Computed values

1. Ge4TeS3 (Pm-3m): PET-MAD-S 1.6 (machine-learned potential) (remark: doubtful: the cell and its end members may not have kept one structure) enthalpy of mixing ΔH_mix from the Fm-3m end members GeS and GeTe 78.24 meV per atom